Calculated properties

| crystal | space group | system | functional | remark | result |
|---|---|---|---|---|---|
| low-cristobalite SiO2(101) (single-silanol coverage: 4.9 nm⁻²) | - | band of the bend of OH bonded to Si (mixed with the Si-O stretch of OH bonded to Si; motion of the slab's own bonds; the lower in wavenumber of 2 such; 4 modes per cell) at the reacting site before the step Ge-O-H* + HfCl4 → Ge-O-HfCl3* + HCl (earlier: GeCl4 binds at O-H and loses Cl as HCl, then H2O replaces the grafted group's Cl with OH, releasing HCl (three times)), 1.6 nm² supercell | PBEsol | not checked against measurements | infrared intensity (per cell, field normal to the surface) 140 km/mol |
| boron interstitial near the heterointerface of an amorphous SiO2 film on amorphous InGaZnO4 | - | 0.6 Å from interface 2 in a-SiO2, bonded to 3 O for q = +3 and to 3 O for q = +1 | HSE06 | one site in one model; the defect moves or rebonds away from this site | net spin moment (charge state +3) 0.00 μB; length of the B atom's shortest bond, to O (charge state +3) 1.336 Å; intrinsic atomic orbital (IAO) charge of the B atom (charge state +3) 0.68 e |
| N dangling bond (backed by two Si) with Se in place of the N near the interface of Si3N4 on the polar faces of GaN | - | 5.4 Å inside the a-Si3N4 layer, measured from interface 1 with the Ga-face (0001) of GaN | HISS | one site in one model; not checked against measurements | passivation reaction energy (negative if exothermic) exchanging atoms with trigonal Se and N2 molecules (Fermi level at mid-gap of GaN) 0.30 eV |
| gas-phase abstraction reaction of O atoms with SiCl(CH3)3 to give SiCl(CH2)(CH3)2 and OH | - | - | ωB97X-D3(BJ) | - | C-H distance (reacting bond in the first reactant) 1.10 Å; C-H Mayer bond order (reacting bond in the first reactant) 0.93; Hirshfeld charge on the C at the reaction site in the first reactant -0.24 e |
| β-Si3N4(0001) surface with 6.0 NH2/nm² and 6.0 NH/nm² | - | reaction N-H* + N-ZnEt* → (N)2Zn* + C2H6 (later ligand exchange; following N-H* + ZnEt2 → N-ZnEt* + C2H6; the grafted Zn is bonded to one N and one NH2 of the surface), 1.50 nm² surface cell | HSE06-D3(BJ)//r²SCAN+rVV10 | r2SCAN+rVV10 missed its lab check on barriers; a lower path may exist; may be largely strain | activation barrier 1.83 eV; reverse barrier (from the adsorbed products) 1.25 eV |
| aqueous cleavage of the Si-As bond of SiH2(OH)-AsH2 (a cluster model of arsenic-doped silicon) by water (helped by H3PO4) | - | 3 additional explicit water molecules, 1 M etchant, direct pathway without adduct formation | LC-ωPBE-D3(BJ)/SMD//B3LYP-D4 | this method missed its lab check | Gibbs energy of the reactant complex relative to the separated reactants (25 °C) 19.1 kJ/mol; Gibbs energy of the first transition state relative to the separated reactants (H transfer, 25 °C) 67.6 kJ/mol; Gibbs energy of the intermediate relative to the separated reactants (with the bond whole, 25 °C) 53.0 kJ/mol; Gibbs energy of the second transition state relative to the separated reactants (Si-O forms, Si-As breaks and H transfer, 25 °C) 57.4 kJ/mol; Gibbs energy of the product complex relative to the separated reactants (25 °C) -41.7 kJ/mol |
| CNH adsorbed on η2-CuAl(001) terminated by Al and Cu (axes b < c < a) | - | - | RPBE//rev-vdW-DF2 | the same calculation in rev-vdW-DF2 missed its lab check | formation energy (against CH4(g), NH3(g) and H2(g)) 2.96 eV |
| diamond (110) (H-terminated apart from the reacting site) | - | reaction H(g) + F* → HF(g) (abstraction by a radical) at a surface C atom, C-H at a neighbouring site, 1.07 nm² periodic surface cell | rev-vdW-DF2//r²SCAN+rVV10 | r2SCAN+rVV10 missed its lab check on barriers | activation barrier (from the adsorbed state) 0.50 eV; transition-state energy (relative to the separated reactants) 0.42 eV; reverse barrier (from the adsorbed products) 1.70 eV; overall barrier (largest rise from any state to a later one, desorption included) 0.50 eV |
| cyclo[CH2CH2CH2CH2CH2CH2] adsorbed on the mixed Si/Ti termination of C54-TiSi2(131), axes labelled a < b < c | - | - | RPBE//rev-vdW-DF2 | the same calculation in rev-vdW-DF2 missed its lab check | adsorption energy (negative if bound) 0.05 eV; formation energy (against CH4(g) and H2(g)) 4.76 eV |
| a Ge dangling bond (backed by three Ge) near the interface of Al2O3 on Ge(001) | - | 0.7 Å into the Ge from interface 1, the upper (001) face of Ge against Al2O3, total charge 0, reaction: Ge-H + H′2 → Ge-H′ + HH′ | RPBE | one path at one site in one model; an end point may not be fully relaxed; more than one step, with one saddle converged; HSE06 and r2SCAN have different tops; not checked against measurements | reverse barrier 0.81 eV |
| hafnium silicate (HfSiO4) | I41/amd, No. 141 | substitutional germanium impurity at the hafnium site (GeHf), total magnetic moment 1 μB for q = +1 and 0 μB for q = 0 | DD-r²SCAN | - | mass-weighted displacement ΔQ between the charge states (+1/0) 2.77 amu^½ Å; largest displacement of an atom between the charge states (+1/0) 0.15 Å |
| α-germanium | - | defect pair of a substitutional nitrogen impurity and interstitial oxygen (N_Ge–O_i), at the measured lattice, charge -1, C1 symmetry, atom: the defect's N, with 3 Ge as neighbours | r²SCAN | - | single-atom (Einstein) wavenumber (stiffest axis, with all other atoms held) 643 cm-1; single-atom (Einstein) wavenumber (middle axis, with all other atoms held) 556 cm-1; single-atom (Einstein) wavenumber (softest axis, with all other atoms held) 202 cm-1 |